DFT results

cotunnite-type PbBr2 (Pnma) was studied in r2SCAN, where its isotropic shear modulus μ (Hill approximation) equals 7.70 GPa, its VRH-averaged elastic modulus E equals 20.46 GPa, its Voigt-Reuss-Hill Poisson ratio ν_VRH equals 0.328, its longitudinal sound velocity vl (polycrystalline) equals 2.161 km/s and its shear sound speed (polycrystalline) equals 1.093 km/s.

Within MACE-MPA-0 (machine-learned potential), BaGaPO (P3m1) is found to have an isotropic shear modulus μ (Hill approximation) of 25.29 GPa, a VRH-averaged elastic modulus E of 65.44 GPa, a stiffness matrix element C11 of 88.76 GPa, a stiffness matrix element C12 of 32.64 GPa, a stiffness matrix element C13 of 38.80 GPa and a stiffness matrix element C33 of 78.07 GPa.

Ga₂AlBAs₄ (I4̄2m, No. 121) was studied in PET-OMAD-S (machine-learned potential), where its isotropic shear modulus μ (Hill approximation) equals 47.14 GPa, its VRH-averaged elastic modulus E equals 117.5 GPa, its stiffness matrix element C11 equals 122.4 GPa, its stiffness matrix element C12 equals 57.05 GPa, its stiffness matrix element C13 equals 54.98 GPa and its stiffness matrix element C33 equals 115.7 GPa.

LaZnSbN (R3m, No. 160) was studied in MACE-MPA-0 (machine-learned potential), where its isotropic shear modulus μ (Hill approximation) equals 16.07 GPa, its VRH-averaged elastic modulus E equals 44.14 GPa, its stiffness matrix element C11 equals 76.31 GPa, its stiffness matrix element C12 equals 56.54 GPa, its stiffness matrix element C13 equals 43.21 GPa and its stiffness matrix element C33 equals 85.38 GPa.

SiGe (P3̄m1, No. 164) was studied in PET-OMAD-S (machine-learned potential), where its isotropic shear modulus μ (Hill approximation) equals 46.63 GPa, its VRH-averaged elastic modulus E equals 116.2 GPa, its energy relative to zinc blende equals 6.01 meV/atom, its Voigt-Reuss-Hill Poisson ratio ν_VRH equals 0.246, its Vickers hardness predicted by an empirical model equals 7.042 GPa and its longitudinal sound velocity vl (polycrystalline) equals 5.928 km/s.

Cs2AgIrCl6 (P-3m1) was studied in PET-OMAD-S (machine-learned potential), where its isotropic shear modulus μ (Hill approximation) equals 3.83 GPa, its VRH-averaged elastic modulus E equals 10.07 GPa, its stiffness matrix element C11 equals 23.67 GPa, its stiffness matrix element C12 equals 6.97 GPa, its stiffness matrix element C13 equals 1.15 GPa and its stiffness matrix element C33 equals 18.19 GPa.

Ga₄TeSe₅ (P1, No. 1) was studied in PET-OMat-S (machine-learned potential), where its isotropic shear modulus μ (Hill approximation) equals 18.83 GPa, its VRH-averaged elastic modulus E equals 45.70 GPa, its maximum zone-centre vibrational frequency of the computational cell equals 261.0 cm^-1, its energy relative to the composition-weighted average of Ga₂Se₃ and Ga₂Te₃ in their Cc forms equals 11.21 meV/atom, its Voigt-Reuss-Hill Poisson ratio ν_VRH equals 0.214 and its longitudinal sound velocity vl (polycrystalline) equals 3.253 km/s.

BeCdSi₂As₄ (I4̄, No. 82) was studied in PET-MAD-S 1.6+D3(BJ) (machine-learned potential), where its isotropic shear modulus μ (Hill approximation) equals 43.72 GPa, its VRH-averaged elastic modulus E equals 109.5 GPa, its stiffness matrix element C11 equals 113.2 GPa, its stiffness matrix element C12 equals 54.24 GPa, its stiffness matrix element C13 equals 53.81 GPa and its stiffness matrix element C33 equals 112.2 GPa.

Within MACE-MPA-0 (machine-learned potential), Zr₄RhIn (P4/mmm, No. 123) is found to have an isotropic shear modulus μ (Hill approximation) of 42.95 GPa, a VRH-averaged elastic modulus E of 115.6 GPa, a stiffness matrix element C11 of 203.2 GPa, a stiffness matrix element C12 of 85.52 GPa, a stiffness matrix element C13 of 110.3 GPa and a stiffness matrix element C33 of 129.6 GPa.

Zr₂Mo₃Ir (R3̄m, No. 166) was studied in SevenNet-l3i5 (machine-learned potential), where its isotropic shear modulus μ (Hill approximation) equals 35.62 GPa, its VRH-averaged elastic modulus E equals 101.4 GPa, its stiffness matrix element C11 equals 270.4 GPa, its stiffness matrix element C12 equals 206.3 GPa, its stiffness matrix element C13 equals 191.0 GPa and its stiffness matrix element C33 equals 281.1 GPa.

TaFeNiAl (F4̄3m, No. 216) was studied in PET-OMat-S (machine-learned potential), where its isotropic shear modulus μ (Hill approximation) equals 69.04 GPa, its VRH-averaged elastic modulus E equals 184.3 GPa, its stiffness matrix element C11 equals 239.7 GPa, its stiffness matrix element C12 equals 159.2 GPa, its stiffness matrix element C44 equals 99.12 GPa and its Voigt-Reuss-Hill Poisson ratio ν_VRH equals 0.335.

Within PET-OMat-S (machine-learned potential), LaTaN₂S (P4mm, No. 99) is found to have an isotropic shear modulus μ (Hill approximation) of 45.47 GPa, a VRH-averaged elastic modulus E of 119.0 GPa, a stiffness matrix element C11 of 203.2 GPa, a stiffness matrix element C12 of 94.15 GPa, a stiffness matrix element C13 of 65.63 GPa and a stiffness matrix element C33 of 121.6 GPa.